Calculated properties

WC run on Al2WO6 [P42/mnm], V substituting for W, 1 in 4 (remark: doubtful) finished: net spin magnetic moment per cell = 0.108 Bohr magnetons, largest local spin magnetic moment μ_spin = 0.015 Bohr magnetons
HSE06 run on CoFe4(010) [Fmmm], 4.0 Å slab finished: electronic density of states near the Fermi level (within about 0.2 eV) = 0.457 states/eV per atom, largest local spin magnetic moment μ_spin = 3.144 Bohr magnetons
r2SCAN run on NiZr2Si3 [Fmmm], Ni_Si⁰ (site 2 of 2), 24-atom supercell, referenced to the pure elements finished: formation energy E_f = 0.3 eV
r2SCAN run on PtNi3Sc4Se14 [R-3m] finished: cell volume per atom = 21 A^3/atom
EV93 run on Rh4IrNb5(101) [P4/mmm], 5.6 Å slab finished: electronic density of states near the Fermi level (within about 0.2 eV) = 1.056 states/eV per atom
r2SCAN+SOC run on Zr3TaSi2 [Fmm2], W substituting for Ta, 1 in 6 finished: energy of substitution = 0.9 eV
MACE-MPA-0 (machine-learned potential) run on TaCs2Br4I2 [I4/mmm] finished: cell volume per atom = 42 A^3/atom
PET-OMAD-S (machine-learned potential) run on GaIr3La2 [R-3m], V_Ir⁰, 24-atom supercell, referenced to the pure elements finished: formation energy E_f = 1.5 eV
HSE06 run on Hf2NbAl [P4/mmm] finished: electronic density of states near the Fermi level (within about 0.4 eV) = 0.832 states/eV per atom
rev-vdW-DF2 run on orthorhombic RuB2, P_B, substitution level 1/16 finished: electronic density of states near the Fermi level (within about 0.4 eV) = 0.285 states/eV per atom
HSE12s run on PdRh5(101) [P4/mmm], 10.4 Å slab finished: work function Φ = 4.7 eV
LDA run on V2Zr4C3N3 [P3m1], Vac_C⁰ (site 2 of 3), supercell size: 36 atoms finished: electronic density of states near the Fermi level (within about 0.4 eV) = 0.563 states/eV per atom, net spin magnetic moment per cell = 0.000 Bohr magnetons, largest local spin magnetic moment μ_spin = 0.000 Bohr magnetons